Simulation summary

Task: estimate the DFT-PBE result for MgCd2Zn2CoO6 in Cm, #8.
Answer: near-Fermi-level density of states (DOS, window half-width ≈ 0.4 eV) 0.195 states/eV per atom, spin polarisation in the vicinity of the Fermi level -79.67 %, largest local spin magnetic moment μ_spin 2.461 μB and energy of mixing ΔE_mix (reference states: MgCd2Zn3O6 and MgCd2Co3O6, both in space group Cm) 1.373 meV per atom

Task: estimate the DFT-PBEsol result for the (100) surface of HInO2 in Pmn21 (9.9 Å film).
Answer: film thickness (nucleus to nucleus) 8.557 Å and min. internuclear distance 1.061 Å

Q: What does r2SCAN+D3(BJ) give for NbW2MoSe8 in Pmm2?
A: The near-Fermi-level density of states (DOS, window half-width ≈ 0.4 eV) is 0.234 states/eV per atom.

Task: estimate the DFT-PBE result for Ag3CuI4 in P-43m, #215 (remark: doubtful).
Answer: total (electronic + ionic) dielectric constant 7.8